Computed values

At the r2SCAN+rVV10 level, C5H5N9 (space group P-1) shows a C 2p orbital occupancy per atom of 2.6, a DOS-weighted average of E − E_VBM over occupied C 2p states of -5.58 eV, a H 1s orbital occupancy per atom of 0.6, a DOS-weighted average of E − E_VBM over occupied H 1s states of -5.99 eV, a N 2p orbital occupancy per atom of 3.1 and a DOS-weighted average of E − E_VBM over occupied N 2p states of -5.14 eV.

According to r2SCAN, Ho3Cu4Sn4 (space group C2/m) has a Sn 5p orbital occupancy per atom of 3.2 and a tin 5p band centre (filled states only, Fermi level at zero) of -2.83 eV.

At the r2SCAN level, SrCa2Rh (space group Pnma) shows a Rh 4d orbital occupancy per atom of 9.1 and a rhodium 4d band centre (filled states only, Fermi level at zero) of -1.70 eV.

According to r2SCAN, Na4ScIn3Si8O24 (space group C2) has a Si 3p orbital occupancy per atom of 0.9, a DOS-weighted average of E − E_VBM over occupied Si 3p states of -4.22 eV, an O 2p orbital occupancy per atom of 5.1 and a DOS-weighted average of E − E_VBM over occupied O 2p states of -2.39 eV.